Simulation summary

Within r2SCAN, TiHf2C2N (P3m1, #156) is found to have an electronic density of states near the Fermi level (within about 0.4 eV) of 0.204 states/eV per atom.

Within MS-PBEl, a neutral Ag vacancy (site 3 of 3) in Ca4MgAg3 (P4/mmm) (32-atom cell) is found to have an electronic density of states near the Fermi level (within about 0.4 eV) of 0.714 states/eV per atom.

F substituting for O in corundum-type Ti2O3 (R-3c) (4.17% F) was studied in HSE06, where its electronic density of states near the Fermi level (within about 0.4 eV) equals 0.246 states/eV per atom.

A neutral Hf vacancy (site 1 of 2) in Hf3Ta2NbC6 (P-1) (24-atom cell) was studied in HSE06, where its electronic density of states near the Fermi level (within about 0.4 eV) equals 0.156 states/eV per atom.

A neutral missing Zr atom (v_Zr) in ScZrIrAg (F-43m, #216) (32-atom supercell) was studied in optB88-vdW, where its electronic density of states near the Fermi level (within about 0.4 eV) equals 0.782 states/eV per atom.

A neutral Al-on-W antisite in Nb2WAlC2 (P63mc) (48-atom cell) was studied in PBEsol, where its electronic density of states near the Fermi level (within about 0.4 eV) equals 0.356 states/eV per atom.

Within r2SCAN+SOC, Al at the Si position (Al_Si) (site 1 of 3) in NbTi5Si6 (Immm, #71) (1 out of 12) is found to have an electronic density of states near the Fermi level (within about 0.4 eV) of 0.538 states/eV per atom.

L12 Ag3In was studied in r2SCAN (remark: doubtful), where its electronic density of states near the Fermi level (within about 0.4 eV) equals 0.311 states/eV per atom.

Within HSE06, a neutral missing Ir atom (v_Ir) (site 2 of 2) in Mg3Ir2ZnSi2 (P3m1, #156) (32-atom supercell) (remark: doubtful) is found to have an electronic density of states near the Fermi level (within about 0.4 eV) of 0.144 states/eV per atom.

Sr2AgGa (P2_1/m, #11) was studied in HSE06, where its electronic density of states near the Fermi level (within about 0.4 eV) equals 0.554 states/eV per atom.

Si at the Sb position (Si_Sb) in PdNiSb (F-43m, #216) (1 out of 8) was studied in HSE06, where its electronic density of states near the Fermi level (within about 0.4 eV) equals 0.463 states/eV per atom.

Within r2SCAN, CuSn2 (Pnma, #62) is found to have an electronic density of states near the Fermi level (within about 0.4 eV) of 0.377 states/eV per atom.

Within PBEsol, a neutral Cu-on-P antisite (Cu_P) in MgCuPI (Pmm2, #25) (32-atom supercell) is found to have an electronic density of states near the Fermi level (within about 0.4 eV) of 0.377 states/eV per atom.

Within optPBE-vdW, ordered Pd4Te0.5Se0.5 (C2, #5) is found to have an electronic density of states near the Fermi level (within about 0.4 eV) of 0.751 states/eV per atom.

Ag3SiTe4 (I-42m, #121) was studied in HSE06, where its electronic density of states near the Fermi level (within about 0.4 eV) equals 0.477 states/eV per atom.

Within PBEsol, a neutral Nb-on-Sn antisite in K2NbSnO6 (Fm-3m) (40-atom cell) is found to have an electronic density of states near the Fermi level (within about 0.4 eV) of 0.417 states/eV per atom.

Within BLYP, a neutral missing Cu atom (v_Cu) in SrMg3Cu (P2_1/m, #11) (60-atom supercell) is found to have an electronic density of states near the Fermi level (within about 0.4 eV) of 0.546 states/eV per atom.

S at the Se position (S_Se) in 2H-NbSe2 (1 out of 16) was studied in rev-vdW-DF2 (remark: doubtful: the cells may differ in a second way, such as a distortion that only some of them made, so their differences needn't come from the stated change), where its electronic density of states near the Fermi level (within about 0.4 eV) equals 0.705 states/eV per atom.

Within AM05, Ir at the Co position (Ir_Co) in CoPtNi2Al4 (P4mm, #99) (1 out of 4) is found to have an electronic density of states near the Fermi level (within about 0.4 eV) of 0.428 states/eV per atom, a total spin moment ms of the cell of 0.002 Bohr magnetons and a maximum local spin moment of 0.000 Bohr magnetons.

A neutral P-on-Fe antisite (P_Fe) (11-fold site) in ZrFe6P4 (P-6m2, #187) (33-atom supercell) was studied in HSE06, where its electronic density of states near the Fermi level (within about 0.4 eV) equals 0.195 states/eV per atom.

Y3Ag3Ga8 (C2/m, #12) was studied in r2SCAN+SOC, where its electronic density of states near the Fermi level (within about 0.4 eV) equals 0.266 states/eV per atom.

Within r2SCAN+D3(BJ), NbFeSe2 (P2_1/c, #14) is found to have an electronic density of states near the Fermi level (within about 0.4 eV) of 0.359 states/eV per atom, a spin polarization ratio near the Fermi energy of -17.92 % and a maximum local spin moment of 2.569 Bohr magnetons.

Within r2SCAN+SOC, a neutral La-on-Ba antisite (8-fold site) in Ba3LaAu4 (P4/mmm) (32-atom cell) is found to have an electronic density of states near the Fermi level (within about 0.4 eV) of 0.720 states/eV per atom.

A neutral Ta vacancy (site 2 of 2) in Ta2NbWS8 (Pmm2) (24-atom cell) was studied in MS-B86bl, where its electronic density of states near the Fermi level (within about 0.4 eV) equals 0.489 states/eV per atom.

Ca at the Mg position (Ca_Mg) (13-fold site) in Mg5Pd2Cu (Pbam, #55) (1 out of 20) was studied in SG4, where its electronic density of states near the Fermi level (within about 0.4 eV) equals 0.351 states/eV per atom.

Zr3Pd2Zn7 (C2/m) was studied in vdW-DF2, where its electronic density of states near the Fermi level (within about 0.4 eV) equals 0.838 states/eV per atom.

Within LDA, a neutral missing Al atom (v_Al) in Cr6AlP (Pm-3, #200) (32-atom supercell) is found to have an electronic density of states near the Fermi level (within about 0.4 eV) of 0.705 states/eV per atom.

Within HISS, S at the F position (S_F) (site 1 of 2) in WHg2TlF6 (Immm, #71) (1 out of 18) is found to have an electronic density of states near the Fermi level (within about 0.4 eV) of 0.212 states/eV per atom.

ordered Cu2Te0.5Se2.5 (Pmmn, #59) was studied in HISS, where its electronic density of states near the Fermi level (within about 0.4 eV) equals 0.447 states/eV per atom.

Within r2SCAN, Zn at the Pd position (Zn_Pd) (site 2 of 2) in Ti3Pd4Ag (Pmma, #51) (1 out of 16) is found to have an electronic density of states near the Fermi level (within about 0.4 eV) of 0.696 states/eV per atom, a spin polarization ratio near the Fermi energy of 17.58 %, a total spin moment ms of the cell of 7.162 Bohr magnetons and a maximum local spin moment of 0.741 Bohr magnetons.

Within PBEsol, Au at the Ni position (Au_Ni) in ScNi2Al3 (P6_3/mmc, #194) (1 out of 16) is found to have an electronic density of states near the Fermi level (within about 0.4 eV) of 0.432 states/eV per atom.

Within HSE06, rock-salt TaC (Fm-3m, #225) is found to have an electronic density of states near the Fermi level (within about 0.4 eV) of 0.244 states/eV per atom.